MPB, on r2SCAN+rVV10 with the gap of HSE06 run on monoclinic InSbSe [Pm] finished: least pitch of two waveguides at 1550 nm = 1198 nm
MPB, on r2SCAN with the gap of HSE06 run on CuPt-ordered GaAlAs2 finished: least pitch of two waveguides at 1550 nm = 1177 nm
MPB, on r2SCAN+rVV10 with the gap of HSE06 run on tetragonal AgBSe2 [I-42d] finished: least pitch of two waveguides at 1550 nm = 1320 nm
MPB, on r2SCAN+rVV10 with the gap of HSE06 run on tetragonal MgIn2Te4 [I-4] finished: least pitch of two waveguides at 1550 nm = 1349 nm
MPB, on r2SCAN+rVV10 with the gap of HSE06 run on wurtzite AlSb finished: least pitch of two waveguides at 1550 nm = 1109 nm
MPB, on r2SCAN+rVV10 with the gap of HSE06 run on orthorhombic Hg2CdSeS2 [Cmc2_1] finished: least pitch of two waveguides at 1550 nm = 1212 nm
MPB, on r2SCAN+rVV10 with the gap of HSE06 run on orthorhombic MgSnAsP [I2_12_12_1] finished: least pitch of two waveguides at 1550 nm = 1202 nm
MPB, on r2SCAN with the gap of HSE06 run on tetragonal AgCuCdGeSe4 [I-4] finished: least pitch of two waveguides at 1550 nm = 1191 nm